Calculated properties

tetragonal ZnBaSbF (P4/nmm, No. 129) by HSE → theoretical lowest direct bandgap 0.13 eV
RbK2Mo3As3 (P21/m) by HSE → theoretical lowest direct bandgap 0.27 eV